[DFT-r2SCAN] Zr5C4 (space group C2/m): net magnetization = 0.0 Bohr magnetons per atom
[r²SCAN+U] RhMnSm2O6 (space group P21/c, no. 14) (remark: 4f moments left out): net magnetization = 0.0 Bohr magnetons per atom
[DFT-HSE06] orthorhombic GeS: net magnetization = 0.0 Bohr magnetons per atom
[DFT-r2SCAN] InGd3S6 (space group Pnnm, no. 58): net magnetization = 0.0 Bohr magnetons per atom
[r²SCAN+rVV10] SrScZn3 (space group R-3m): net magnetization = 0.0 Bohr magnetons per atom
[r²SCAN+U] CrFe3La2Ba4O12F2 (space group Pmma, no. 51): net magnetization = 0.0 Bohr magnetons per atom
[DFT-r2SCAN] SrB3O5F (space group P21, no. 4): net magnetization = 0.0 Bohr magnetons per atom
[DFT-r2SCAN] Co4GeP3 (space group P21/m, no. 11) (remark: the magnetic order is undecided): net magnetization = 0.1 Bohr magnetons per atom